Computed values

r2SCAN+rVV10 predicts that Cs2LiInCl6 [No. 166] has a one-dimensional r.m.s. amplitude of vibration of cesium atoms at 298 K of 0.151 angstrom, a one-dimensional r.m.s. amplitude of vibration of lithium atoms at 298 K of 0.178 angstrom, a one-dimensional r.m.s. amplitude of vibration of indium atoms at 298 K of 0.112 angstrom and a one-dimensional r.m.s. amplitude of vibration of chlorine atoms at 298 K of 0.146 angstrom.
r2SCAN and HSE06 gives Lu2Cu2O5 [No. 33] a low-frequency dielectric constant of 12.
DFT-r2SCAN gives VAu2 [Immm] (at 600 K) (remark: metallic, and in good metals electrons carry most of the heat; by PBEsol, their part is 18 W/(m K) at 300 K; the lattice part leaves out scattering by electrons, so may be too high) a lattice heat conductivity of 3.1 W m-1 K-1, a lattice thermal conductivity κl in the absence of isotopic disorder of 3.1 W m-1 K-1, a lattice thermal conductivity at a grain size of 100 nm of 2.5 W m-1 K-1, a lattice thermal diffusivity αL of 1.2 mm²/s, a CV per unit volume of 2.46 MJ/(m³ K) and a heat-capacity-weighted anharmonic linewidth-to-frequency ratio in percent of 2.6.
r2SCAN+U+rVV10 gives Sr3Fe2O5Br2 [No. 139] (at 300 K) a 50% thermal conductivity accumulation frequency at 100 nm grain size of 89 cm^-1 and a 90% thermal conductivity accumulation frequency at 100 nm grain size of 329 cm^-1.